First-principles data

[rev-vdW-DF2] hydroxylated (-111)-oriented monoclinic HfO2 surface with 2.3 × 10¹⁴ terminal and 2.3 × 10¹⁴ bridging OH per cm², band of the bend of OH bonded to two Hf (mixed with the Hf-O stretch of OH bonded to two Hf; the 4th highest in wavenumber of 5 such; one mode per cell) at the reacting site after the step (O)2HfCl2* + H2O → (O)2HfCl(OH)* + HCl (earlier: HfCl4 binds at O-H and loses Cl as HCl, then the grafted group loses Cl as HCl to another O-H), cell area 1.3 nm² (remark: not checked against measurements; the product may have lower forms; less sure, as it couples to atoms that were held): IR band intensity per simulation cell (electric field along the surface normal) = 20 km/mol
[LC-ωPBE-D3(BJ)/SMD//B3LYP-D4 with no outer waters] aqueous conversion of [Cd(C2H6O7P2)(H2O)4] (octahedral, singlet, ligand bound by 2 phosphoryl O, protonated at alcohol O and phosphoryl O ×2) to [Cd(C2H6O7P2)(H2O)3] (trigonal bipyramidal, singlet, ligand bound by 2 phosphoryl O, protonated at alcohol O and phosphoryl O ×2), balanced by liquid water; ligand, in any protonation state: 1-hydroxyethane-1,1-diphosphonate (remark: not checked against measurements): standard Gibbs energy change at 25 °C = 1.1 kJ mol⁻¹
[r²SCAN] a-InGaZnO4, In atom (bonded to 4 O; 3.58 Å from the defect) at an O vacancy holding one H (charge +1; as H on metal; the missing O was bonded to 1 In, 1 Ga and 2 Zn; nearest metals Zn at 2.1 Å, Ga at 2.1 Å, In at 2.1 Å, Zn at 2.3 Å and Zn at 3.3 Å) (remark: not checked against measurements; a learned potential made the glass; without the cell's charged background, about 0.2 eV higher per unit of positive charge; with the core hole its sign may differ): In 1s binding energy shift in the initial-state approximation, relative to the In mean in the pristine film = 0.54 eV, initial-state chemical shift of the In 1s XPS binding energy from the same atom's defect-free value = 0.04 eV
[PBEsol on HSE06 geometries] HfZrO4 (Pc), F on O's site, polar orthorhombic phase, Hf and Zr in alternate (001) planes, charge 0, spin 1/2, on the O site with 1 Hf and 2 Zr at a mean 2.11 Å, about C1 symmetry, nucleus: F with 2 Zr at 2.20 to 2.30 Å, 1 Hf at 2.23 Å and 1 O at 2.47 Å, part of the defect, 2.2 Å from the atom with the most spin (remark: in a test radical the isotropic part was over 25% off the all-electron value): isotropic ¹⁹F hyperfine coupling constant = -1.09 MHz, ¹⁹F dipolar hyperfine coupling T (A∥ = A_iso + 2T) = 6.08 MHz